Calculated properties

At the HSE06 level, the point defect F_{O} in rhombohedral RbNdO2 (R-3m) (remark: 4f levels left out) shows a defect's acceptor level by HSE06, above the valence-band top of 4.84 eV.